Calculated properties

1. Cs2Mg2PtTiSb2O12 (No. 3): HSE06 theoretical bandgap energy 3.63 eV
2. LiHgGaF6 (No. 163): r2SCAN+rVV10 theoretical bandgap energy 3.32 eV
3. NbO(AsO4) (P21/c): DD-r2SCANH with spin-orbit coupling theoretical bandgap energy 5.65 eV
4. MgAs2O6 (No. 136): HSE06 theoretical bandgap energy 2.86 eV